First-principles data

compound & symmetry & functional & result \\
\hline
CsTcCl5 & C2/m & r²SCAN+rVV10 & V/N 27.1 Å³/atom \\
SiOCl2 & P-1 & r²SCAN+D4 & density ρ 2.00 g cm⁻³; energy above the convex hull of competing phases 103 meV atom⁻¹ \\
Li3RuO4 & P2/c & HSE & Eg (HSE06) 2.82 eV \\
NaSr2TcH6 & Fm-3m & r²SCAN & H2 release energy 1.36 eV per molecule; first-step weight loss due to H2 release 0.67 % \\